Computed values

| formula | symmetry | case | method | remark | result | experimental value |
|---|---|---|---|---|---|---|
| AuCs₂Cl | Fm3̄m, #225 | - | PET-OMat-S (machine-learned potential) | - | shear modulus (Hill average) 6.05 GPa; Young's modulus (Hill average) 15.47 GPa; elastic constant C11 25.96 GPa; elastic constant C12 4.52 GPa; elastic constant C44 4.04 GPa; Poisson's ratio (Hill average) 0.279 | - |
| Al₃CoRh₂ | P4/mmm, #123 | - | r2SCAN | - | density of states within about 0.2 eV of the Fermi level 0.231 states/eV per atom; spin polarisation near the Fermi level 41.90 %; largest spin moment on one atom 0.681 μB | - |
| Al₂Cd₄PNO₄ | Cm, #8 | - | r2SCAN+D3(BJ) | - | hole mass (harmonic mean over directions) 0.901 m_e; highest zone-centre vibration of the computed cell 756.2 cm⁻¹; energy of mixing from Cd2AlNO2 and Cd2AlPO2 in the Cmc21 structure 34.87 meV/atom | - |
| SnRuMg | Pmmm, #47 | - | HISS | - | density of states within about 0.2 eV of the Fermi level 0.332 states/eV per atom; mean Fermi velocity 8.778 10⁵ m/s; shear modulus (Hill average) 59.45 GPa; Young's modulus (Hill average) 150.8 GPa; Poisson's ratio (Hill average) 0.269; longitudinal speed of sound in a polycrystal 5.267 km/s | - |
| AlHfTi₆ | P6̄m2, #187 | - | optB88-vdW | - | formation energy -0.07 eV per atom | - |
| CsRb2InBr4 | P2/m | - | PET-MAD-S 1.6 (machine-learned potential) | - | bulk modulus 14 GPa | - |
| ordered In₀.₂₅Ga₀.₇₅P | P3m1, #156 | -3.6% biaxial (101̄0) strain at constant perpendicular cell length | HSE06 | - | calculated smallest direct gap 1.501 eV; energy relative to the unstrained cell 38.52 meV/atom; mean in-plane stress, positive in tension -8.523 GPa | - |
| Lu₃YBa₄O₁₀ | C2, #5 | - | HSE06 | - | mean distance from Lu to its 4 nearest neighbours 2.134 Å; mean distance from Y to its 4 nearest neighbours 2.240 Å | - |
| GaScCu₂S₄ | I4̄, #82 | - | MS0 | - | volume 19.9 Å³ per atom | - |
| Ag₂Te | P2₁2₁2₁, #19 | - | r2SCAN | - | elastic Debye temperature 166.2 K | Ag2Te (α, monoclinic, P21/c): Debye temperature 150 K (80 K) |
| Ti₄O | Pm3̄m, #221 | - | HSEsol | - | density of states within about 0.4 eV of the Fermi level 0.484 states/eV per atom | - |
| MnLiSb | P4/nmm, #129 | - | AM05 | not the ground state | volume 21.1 Å³ per atom | - |